Computed values

[r²SCAN on HSE06 geometries] monoclinic HfO2, point defect Os_Hf, charge +3, spin 1/2, about C1 symmetry, nucleus: O with 1 Os at 1.83 Å and 2 Hf at 2.27 to 2.28 Å, 1.83 Å from the atom with the most spin (remark: in a test radical the isotropic part was over 25% off the all-electron value): isotropic ¹⁷O hyperfine coupling a = -3.27 MHz, axial ¹⁷O hyperfine coupling b (A∥ = a + 2b) = -11.9 MHz
[HSE06 on r²SCAN geometries] amorphous phase of In-Ga-Zn-O with 1:4:1 cation stoichiometry, O atom (bonded to 2 Ga and 1 Zn at 1.80 to 1.98 Å), pristine, quenched model 4 (remark: such values missed their lab check; a learned potential made the glass): quadrupole coupling C_Q of ¹⁷O = 2.41 MHz
[HISS] zinc-blende CdTe, point defect Nb_Cd, net spin moment: 1 μB for charge +2, 2 μB for charge +1 (remark: such values missed their lab check): relaxation energy (charge +2, from the geometry of charge +1) = 0.30 eV, Huang Rhys factor (charge +2, from the geometry of charge +1) = 20, effective phonon energy (charge +2, along the +2/+1 configuration coordinate) = 14 meV, relaxation energy (charge +1, from the geometry of charge +2) = 0.32 eV, Huang Rhys factor (charge +1, from the geometry of charge +2) = 21, effective phonon energy (charge +1, along the +2/+1 configuration coordinate) = 15 meV
[r²SCAN+rVV10] bare NiSi(010), in the setting Pnma, whose b is the shortest axis, N atom (bonded to 2 H and C, and to Si of the surface) of intact adsorbed tBuNH2, coverage 0.89 per nm² (remark: the thin slab distorts; the surface is metastable, as it has a lower form): bond length N-H = 1.03 Å, bond length N-C = 1.52 Å, bond length N-Si (to the surface) = 1.93 Å, height above the adsorbate-free surface's top heavy atom = 1.7 Å
[ωB97M-V//ωB97X-D3(BJ)] gas-phase dissociation YCp2Br⁻ → YCp2⁻ + Br (remark: not checked against measurements; spin-contaminated): dissociation energy at 0 K = 5.10 eV
[HSE06 ΔSCF on r²SCAN+rVV10 geometries] hydroxylated α-Al2O3(0001), with 15.3 bridging OH per nm², surface O atom (bonded to H and 2 Al, and to Al of the adsorbate; donating 2 H bonds to O; level with the adsorbate-free surface's top heavy atom; one of 2 alike) beside the adsorbed product of the step O-AlMe2* → O-Al(CH2)* + CH4 (earlier: AlMe3 monomer binds at O-H and loses Me as CH4), coverage 0.73 per nm² (remark: its lab check passed, but had no case like this; the product may have lower forms): core-level O 1s binding energy (from the vacuum level of the adsorbate-free surface, calibrated to one measured line) = 535.98 eV, core-level O 1s binding-energy shift (relative to the substrate's own line) = 1.83 eV
[RPBE-D3//r²SCAN+rVV10] HBr adsorbed on fluorinated monoclinic ZrO2(001), with 7.5 bridging F per nm², coverage 0.93 per nm², reacted: split into Br (on Zr) and H (on O), 1 Br-H bond opened (remark: not checked against measurements; other products may be lower): reactive adsorption energy from the gas (negative if exothermic) = -0.96 eV
[ωB97X-D3(BJ)] transition state of the gas-phase ligand metathesis of NbBr5 with SiH(CH3)3 yielding NbHBr4 and SiBr(CH3)3, via the spin-singlet route: Si-Br distance (forming bond) = 2.55 Å, Si-Br Mayer bond order (forming bond) = 0.56
[r2SCAN] amorphous GaZnO_x (Ga/Zn = 5/1), Ga atom (with a share of the trapped electrons; neighbours O at 1.94, 1.96 and 1.98 Å; nearest metal Ga at 2.87 Å; 1.65 Å from the defect) at an O vacancy (charge 0; the missing O was bonded to 3 Ga; nearest metals Ga at 1.6 Å, Ga at 1.7 Å, Ga at 2.1 Å, Zn at 2.8 Å and Ga at 3.0 Å) (remark: such values missed their lab check; a learned potential made the glass): quadrupole coupling C_Q of ⁷¹Ga = -29.6 MHz, field-gradient asymmetry η = 0.26
[LC-ωPBE-D3(BJ)/SMD//B3LYP-D4] the aqueous cleavage of the Ti-O bond of Ti(OH)3-OTi(OH)3 (a cluster model of TiO2) by acid hydrolysis with H3O⁺, 6 further explicit waters, etchant at 1 mol/L, hydrolysis (remark: this method missed its lab check; the metal has fewer neighbors than in many solids, so may react far more easily than its film; the metal may hold too few waters; ωB97M-V's barriers on metals are below measured ones; forms with a further bridge, which can be much lower, were left out): Gibbs energy barrier at 25 °C (largest rise from the reactants or any minimum reached first) = 43.4 kJ/mol, log10 of the Eyring rate per bond in s⁻¹ (25 °C, 1 mol/L of etchant) = 5.2
[r²SCAN + harmonic transition-state theory] single O atom inserted into amorphous Ni50Ta50, average over simulation cells, without tunneling correction (remark: not checked against measurements; the glass itself settled at a site, which makes this unsure; a most stable site has a host atom moved to another place, and a lower one may have been missed; for H in metallic glasses such barriers are mostly above the measured ones; a learned potential made the glass; may be off by several orders of magnitude): log10 of the diffusivity in m²/s (25 °C) = -42.3, log10 of the diffusivity in m²/s (100 °C) = -35.1, log10 of the diffusivity in m²/s (400 °C) = -22.4
[HSE06 on r²SCAN geometries] amorphous InGaO_x (In/Ga = 2/1), O atom (bonded to 2 In and 1 Ga; 3.49 Å from the defect) at an O vacancy holding one H (charge -1; as H on metal; the missing O was bonded to 2 In and 1 Ga; nearest metals Ga at 1.9 Å, In at 2.2 Å, In at 2.3 Å, In at 3.0 Å and In at 3.6 Å) (remark: such values missed their lab check; a learned potential made the glass; it may ionize in a larger cell; metals trap two of the electrons, and in HSE06 such forms are almost never as stable as charge +1; includes a lasting rearrangement of the glass): quadrupole coupling C_Q of ¹⁷O = 4.93 MHz
[RPBE] hexagonal Ti5Si3 [P63/mcm], (O_i–V_Ti) defect complex, vacant Ti 6g position (remark: not checked against measurements; a lower pair with a displaced host atom isn't counted): formation energy relative to that of O's most stable site (extreme Ti-rich limit, where a native defect costs no energy) = 3.59 eV, formation energy relative to that of O's most stable site (extreme Si-rich limit, where a native defect costs no energy) = 2.16 eV, formation energy relative to that of O's most stable site (chemical potentials midway between their two extremes) = 2.88 eV
[PBEsol on rescaled r²SCAN geometries] cubic Al2Sc [Fd-3m], freestanding [110]-oriented nanowire, 0.95 nm in diameter,, 21-atom Al14Sc7 repeat unit (remark: not checked against measurements; the density wasn't fully converged): excess energy over the bulk crystal (0 K) = 0.751 eV/atom, excess energy per nominal surface area (0 K) = 1.60 J/m²
[rev-vdW-DF2] β-Si3N4(0001) with 6.0 NH2/nm² and 6.0 NH/nm², band of the antisymmetric N-C stretch of CH3 bonded to N (2 modes per cell) at the reacting site after the step N-H* + Hf(NMe2)4 → N-Hf(NMe2)3* + HNMe2, simulation cell of 1.5 nm² (remark: the product may have lower forms): mean length of the stretching bonds = 1.451 Å
[DD-r²SCAN] monoclinic Ga2O3, (Zn_Ga–Li_i) defect complex, lowest formation energy configuration for each q (remark: the supercell may bias an open shell's anisotropy; not checked against measurements): lowest principal value of the elastic dipole (positive if it expands the crystal) (charge +2, Fermi level at the valence band top) = 7.3 eV, middle principal value of the elastic dipole (positive if it expands the crystal) (charge +2, Fermi level at the valence band top) = 13.0 eV, highest principal value of the elastic dipole (positive if it expands the crystal) (charge +2, Fermi level at the valence band top) = 22.5 eV
[a mean-field microkinetic model on r²SCAN+rVV10//rev-vdW-DF2 (worse than guessing on published processes)] AB-type thermal ALD process for Ni2Al3 (A = Ni(Me-amd)2, B = AlH(CH3)2) on Ni2Al3(10-11) with Al termination, doses: 10 Pa for 2 s then 100 Pa for 10 s, with 5 s purges, Me-amd: N,N'-dimethylacetamidinate (remark: this model missed its lab check; growth from the precursor alone may be false; the precursor already loosens a ligand as it lands; the model has no sink for the precursor's carbon, so any that stays limits growth; saturation is unsure, as dense layers rebuild the surface; growth, with solid AlN favoured; the co-reactant alone keeps depositing its own metal): net Al growth per cycle (100 °C) = 2.2 atoms/nm², net Ni growth per cycle (100 °C) = 1.4 atoms/nm²
[r2SCAN] Si DB backed by three C atoms near the 4H-SiC(11-20)/SiO2 interface, 0.8 Å into the 4H-SiC from interface 2, total charge 0, reaction: Si• + H2 → Si-H + H (remark: one path at one site in one model; the same calculation in HSE06 missed its lab check): reaction energy from separated reactants to separated products = 0.98 eV
[r²SCAN-D4/SMD//B3LYP-D4] H3O⁺-assisted hydrolysis of MoO2(OH)–OMoO2OH (a cluster mimicking MoO3) at the Mo–O bond in water, 2 additional explicit water molecules, 1 M etchant, hydrolysis (remark: this method missed its lab check; includes the metal's uptake of water; the metal may hold too few waters; forms with a further bridge, which can be much lower, were left out): Gibbs energy of the reactant complex relative to the separated reactants (25 °C) = 20.7 kJ/mol, Gibbs energy of the transition state relative to the separated reactants (Mo-O breaks and H transfer, 25 °C) = 44.5 kJ/mol, Gibbs energy of the product complex relative to the separated reactants (25 °C) = 43.1 kJ/mol
[RPBE on r²SCAN geometries] tetragonal MoSi2 [I4/mmm], vacancy-mediated migration of gallium, on the Si sublattice, in a pair with one Si vacancy (remark: the same calculation in r2SCAN missed its lab check; may not be converged with the cell's size): activation energy of diffusion at a fixed vacancy concentration = 0.68 eV
[RPBE ΔSCF on r²SCAN+rVV10 geometries] pristine copper (100) substrate, O atom (bonded to C, and to Cu of the surface; accepting an H bond from O) of intact adsorbed acetylacetone (enol), coverage = 0.99/nm2 (remark: its lab check passed, but had no case like this): core-level O 1s binding energy (from the Fermi level, calibrated to one measured line) = 530.75 eV
[PW6B95-D3(BJ)//ωB97X-D3(BJ)] gas-phase reaction HfF4 + HBr → HfBrF3 + HF (remark: the same calculation in ωB97M-V missed its lab check on transition metals' reaction enthalpies): reaction enthalpy at 298 K = 22.5 kJ/mol
[harmonic transition-state theory on rev-vdW-DF2] O3* dissociation to O2* + O* at the (111) surface of nickel (remark: this method missed its lab check on barriers; it probably has a faster way to split; no saddle, as the path falls straight to the products; further bonds break past the saddle): log10 of the backward rate constant in s⁻¹ (300 °C, per site at unit coverages) = -8.6
[r²SCAN+rVV10] (Na, Ga)-codoped w-ZnO with Na on 4.17% and Ga on 4.17% of cation sites, zero stress, single Zn44Na2Ga2O48 SQS, homogeneous polarization switching via the nonpolar h-BN-like phase (remark: not checked against measurements): switching barrier = 94.7 meV per formula unit, energy of the reversed state relative to the start, with the dopants left in place = 1.8 meV per formula unit, spontaneous polarization (half the charge switched along c) = 84.7 μC/cm²